With r2SCAN, we obtain for LaScPd2 (space group P4/mmm) a quadrupole coupling size (Sc) of 10.8 MHz, a highest NQR line (Sc) of 2.31 MHz, a field gradient Vzz (Pd) of -1.75 ×10²¹ V/m², a field gradient's asymmetry (Pd) of 0.00, a quadrupole coupling size (Pd) of 27.9 MHz and a highest NQR line (Pd) of 8.36 MHz.

Calculations on Sn3RhCa (space group I4mm) with r2SCAN yield a states at the Fermi level per eV per atom of its element (Ca 3d) of 0.22, a states at the Fermi level per eV per atom of its element (Rh 4d) of 0.37, a states at the Fermi level per eV per atom of its element (Sn 5s) of 0.066 and a states at the Fermi level per eV per atom of its element (Sn 5p) of 0.30.

Calculations on rock-salt americium(III) nitride with r2SCAN yield a plasma frequency of 3.64 eV, a rms Fermi velocity of 2.81 ×10⁵ m/s, a resistivity times mean free path of 10.5 ×10⁻¹⁶ Ω m² and a spin polarisation of current of 100 %.

With r2SCAN, we obtain for BeLa3SbS7 (space group P63) an energy above hull of 96 meV/atom, a cohesive energy of 4.98 eV/atom, a density of 4.45 g/cm³ and a formation energy with spin-orbit coupling of -1.743 eV/atom.

Calculations on Be5Pd (space group F-43m) with r2SCAN yield a mean Bader charge (Pd) of -3.19 e and a mean Bader charge (Be) of 1.42 e.

Calculations on SrLa2Sn9 (space group P4/mmm) with r2SCAN yield a quadrupole coupling size (La) of 1.22 MHz and a highest NQR line (La) of 0.262 MHz.

With r2SCAN+rVV10, we obtain for RaPb2Se3 (space group Immm) a mean electron effective mass of 0.24 electron masses.

With r2SCAN+rVV10, we obtain for ZnF2·4H2O (space group Pca21) an electron mass (along b) of 0.50 m_e, an electron mass (along c) of 0.50 m_e and an electron mass (along a) of 0.51 m_e.

Calculations on Ti5O8 (space group P1) with r2SCAN+U yield a hole mass (at 22° from [110]) of 7.3 m_e, a hole mass (at 25° from [1−1−1]) of 13 m_e and a hole mass (at 9° from [01−1]) of 21 m_e.

With r2SCAN, we obtain for ZnCoNb (space group P-62m) a formation energy of -0.08 eV per atom.

Calculations on SnMgPr (space group I4/mmm) with r2SCAN yield a permittivity at 633 nm (ε1) of 5.9 and a permittivity at 633 nm (ε2) of 15.

Calculations on Al5Fe2 (space group P63/mmc) with r2SCAN yield a nearest neighbours (Fe–Al) of 2.36 Å.